Computed values

At the SevenNet-0 (machine-learned potential) level, Va_O⁰ (next to 2 Ge) in strontium orthogermanate (Sr₂GeO₄) (I4/mmm, no. 139) (35-atom supercell, elemental reference states) shows a defect formation energy of 4.4 eV. At the HSE06 level, a neutral Ge vacancy in Ba9Ge4O (C2/m) (28-atom cell, from the pure elements) (remark: doubtful: it includes the strain energy of another functional's geometry) shows a defect formation energy of 2.3 eV. At the LDA level, Mg_Ni⁰ in Mg₅Ni intermetallic (P-62m, no. 189) (Ni-rich limit, 36-atom supercell) (remark: doubtful: it includes the strain energy of another functional's geometry) shows a defect formation energy of -0.2 eV. At the HSE06 level, Va_O⁰ (site 2 of 5) in GeLu₂O₇Si (Cm, no. 8) (33-atom supercell, elemental reference states) shows a defect formation energy of 6.2 eV. At the HSE06 level, a neutral Cu vacancy in V2PdCu (P4/mmm) (32-atom cell, from the pure elements) (remark: doubtful: it includes the strain energy of another functional's geometry) shows a defect formation energy of 1.9 eV. According to PBEsol, a neutral Ni vacancy in Co2NiCu5 (Pmm2) (32-atom cell, from the pure elements) has a defect formation energy of 1.3 eV. At the BEEF-vdW level, Va_Ge⁰ (site 5 of 8) in CGe₈Sn (Cm, no. 8) (30-atom supercell, elemental reference states) (remark: doubtful: it includes the strain energy of another functional's geometry) shows a defect formation energy of -0.7 eV. At the PBEsol level, a neutral K vacancy in CsKIn2Pb2 (P4mm) (24-atom cell, from the pure elements) shows a defect formation energy of 1.3 eV. At the MS-PBEl level, Hᵢ⁰ in GeO₄Ti (Cmmm, no. 65) (24-atom supercell, elemental reference states) (remark: doubtful: it includes the strain energy of another functional's geometry) shows a defect formation energy of 0.8 eV. At the r2SCAN level, Va_Zr⁰ in MgZrAuAg intermetallic (F-43m, no. 216) (32-atom supercell, elemental reference states) shows a defect formation energy of 1.6 eV. At the LDA level, a neutral O interstitial in Y8CoIn3 (P63mc) (24-atom cell, from the pure elements) (remark: doubtful: it includes the strain energy of another functional's geometry) shows a defect formation energy of -5.0 eV. At the r2SCAN level, a neutral Li interstitial in VOF (P41212) (24-atom cell, from the pure elements) shows a defect formation energy of -0.9 eV. According to PET-OMat-S (machine-learned potential), a neutral Sc-on-In antisite (site 3 of 3) in Sc3In5 (Cmmm) (32-atom cell, Sc-rich) has a defect formation energy of -0.3 eV. At the PBEsol level, a neutral K interstitial in KHg2AlS4 (I222) (32-atom cell, from the pure elements) shows a defect formation energy of -0.4 eV. At the r2SCAN+rVV10 level, Va_Tl⁰ in thallium iron sulfide (Tl₂Fe₃S₄) (C2/m, no. 12) (36-atom supercell, elemental reference states) (remark: doubtful: it includes the strain energy of another functional's geometry) shows a defect formation energy of -5.0 eV. At the vdW-DF-C09 level, Cᵢ⁰ in aluminum tin sulfide (AlSnS₂) (R-3m, no. 166) (28-atom supercell, elemental reference states) (remark: doubtful: it includes the strain energy of another functional's geometry) shows a defect formation energy of 2.8 eV.